## freestanding HfO₂ membrane with (001) faces and 6 cation layers, derived from the polar oIII polymorph (Pca2_1), polar axis c, 1×2 cell, with 2 × (OH⁻ added on the positive face and H⁺ added on the negative face), doped with 2 N for O and 1 O vacancy per 52 Å² cell, dopants in the middle layers
PBEsol on r2SCAN+rVV10 geometries results
remark: not checked against measurements; the doped film is only metastable; includes a rearrangement of a face; sensitive to the arrangement of H; its sign can depend on which middle layer the dopants took
change in vacuum-level offset upon doping (positive-polarization face minus negative-polarization face): -0.30 eV

## a-Si₃N₄ with NH₂ and NH surface densities of 4.3 and 4.3 nm⁻², band of the symmetric C-H stretch of CH3 bonded to Si (3 modes per cell) at the reacting site after the step N-H* + SiMe3(NMe2) → N-SiMe3* + HNMe2, cell area 1.2 nm²
r2SCAN+rVV10 results
remark: such values missed their lab check in r2SCAN+rVV10; one small patch, and a learned potential made the glass; the product may have lower forms
min. harmonic freq. in the band: 2995 cm-1
upper end of the band's harmonic frequency range: 3008 cm-1

## alpha-germanium, pair made of a substitutional tin atom and a substitutional sulfur atom (Sn_Ge–S_Ge), total magnetization (μB): 0 for q = +2, 1 for q = +1
HSE06 results
remark: such values missed their lab check
reorganization energy in charge state +2, from the optimized geometry of charge state +1: 0.04 eV
Huang–Rhys factor for lattice relaxation after the charge-state change +1 → +2, evaluated in charge state +2: 2.4
1D effective phonon energy ħΩ, charge +2, +2/+1 CCD: 15 meV
reorganization energy in charge state +1, from the optimized geometry of charge state +2: 0.03 eV
Huang–Rhys factor for lattice relaxation after the charge-state change +2 → +1, evaluated in charge state +1: 2.2
1D effective phonon energy ħΩ, charge +1, +2/+1 CCD: 14 meV

## amorphous In-Ga-Zn-O (In:Ga:Zn = 3:2:1), interstitial H (charge 0; as H on metal; nearest metals Zn at 1.7 Å, Ga at 2.5 Å, In at 2.8 Å, Ga at 2.9 Å and In at 2.9 Å)
HSE06 results
remark: not checked against measurements; a learned potential made the glass
energy above the mean of the adjacent charge states, positive if this form is never stable, only the hydride counted at -1: 1.98 eV

## ordered Hf₀.₅Zr₀.₅O₂ [#7], pair made of interstitial oxygen and tungsten at the hafnium position (Oᵢ–W_Hf), polar orthorhombic phase, Hf and Zr in alternate (001) planes, charge -1, spin 1/2, about C1 symmetry, nucleus: O with 1 W at 1.99 Å, 1 Hf at 2.11 Å and 1 Zr at 2.16 Å, part of the defect, 1.99 Å from the atom with the most spin
HSE06 results
isotropic part of the ¹⁷O hyperfine tensor: -5.56 MHz
anisotropic ¹⁷O hyperfine coupling constant b (A∥ = a + 2b): -8.38 MHz
¹⁷O NQCC: -3.67 MHz
ηQ: 0.37
∫(ρ↑ − ρ↓) dV over the atom's Voronoi cell: 0.052 electrons
s contribution to the site's PAW-sphere spin magnetisation: 0.001 electrons

## α-cristobalite SiO2(101) with 4.9 single silanols per nm², reaction O-Fe(acac)2* + H2O → O-Fe(OH)(acac)* + Hacac (co-reactant's ligand exchange; following O-H* + Fe(acac)3 → O-Fe(acac)2* + Hacac; the grafted Fe is bonded to one O of the surface), 1.63 nm² cell
r2SCAN+rVV10 results
remark: not checked against measurements
precursor-state adsorption energy before reaction (negative = bound): -0.86 eV
reaction energy from separated reactants to separated products: 0.78 eV
reaction energy excluding product desorption (separated reactants to adsorbed products): 0.07 eV
product desorption energy: 0.72 eV

## MgAl2O4 spinel [Fd-3m], Nb on Mg's site
HSE06 results
remark: a charge may not be stable; the carriers may be the host's own; a further charge may be stable
lowest stable net charge: -2 e

## O-modified Ir(111) (0.25 ML O in fcc threefold hollows, 2×2) with 23.6 F per nm² adsorbed, reaction HF(g) → F(surface) + 1/2 H2(g), 1.02 nm² surface cell
r2SCAN+rVV10 results
remark: this method missed its lab check; a rebuilt layer, which a real surface needn't reach
integral reaction energy at this coverage, averaged from zero coverage: 0.70 eV

## hafnium nitride [#225], under (111)[112̄] shear, all other stress components relaxed
r²SCAN results
remark: past the first instability in r2SCAN
normal strain εn across the shear plane at γ = 49%: 19.7 %

## (110) face of bare molybdenum, ordered monolayer of the carboxylic acid C7H5F9O2 (R-COOH → RCOO* + ½ H2, R = 1H,1H,2H,2H-perfluorohexyl), 2.38 molecules/nm², 1 per cell
BEEF-vdW on rev-vdW-DF2 geometries results
remark: not checked against measurements; a carboxylate has bent over, and binds through its carbon too
average reaction energy per adsorbate (uncoated surface and gas as reference, negative = favourable): -2.30 eV

## silicon-I, pair made of interstitial carbon and a substitutional platinum atom (Cᵢ–Pt_Si), total magnetic moment 1 μB for q = +1 and 0 μB for q = 0, metastable configuration at q = +1
HSE06 results
remark: the same atoms are lower as another defect; the spin is unsure; such energies were too low in their lab check
vertical emission energy for radiative electron capture at charge state +1: 0.91 eV
optical ionization energy (vertical) for electron detrapping from charge 0: 1.13 eV
E_abs for hole photoemission to the valence band from q = +1 (vertical): 0.23 eV

## near-interface V_O–H complex for HfO₂/SiO₂ on Si(001) in model 2, located 0.8 Å into the amorphous SiO₂ film from interface 1, the upper (001) silicon surface
TASK results
remark: one site in one model; the passivant doesn't stay bonded at the defect; its depth differs with its charge; the same calculation in HSE06 missed its lab check
E(+1/-1) − EV, with EV of Si: 0.41 eV